Simulation summary

RPBE on rescaled PBEsol geometries run on cobalt silicide CoSi2, close-packed B-type step (triangular microfacet) on the (111) surface, fluorite structure, unreconstructed, one layer high (remark: the same calculation in r2SCAN+rVV10 missed its lab check) finished: step formation energy per length (extrapolated to an isolated step from terraces 4.3 to 14.1 Å wide) = 131.9 meV/Å
RPBE on rescaled PBEsol geometries run on Rh (No. 225), [1-10] step on the (110) surface, unreconstructed, one layer high (remark: the same calculation in r2SCAN+rVV10 missed its lab check; not converged with the slab's thickness or the k-mesh) finished: step formation energy per length (extrapolated to an isolated step from terraces 5.7 to 13.2 Å wide) = -2.7 meV/Å
LDA on rescaled PBEsol geometries run on molybdenum silicide MoSi2, [001] step on the (110) surface, C11b structure, unreconstructed, one layer high (remark: the same calculation in r2SCAN+rVV10 missed its lab check) finished: step formation energy per length (extrapolated to an isolated step from terraces 4.5 to 11.3 Å wide) = 161.2 meV/Å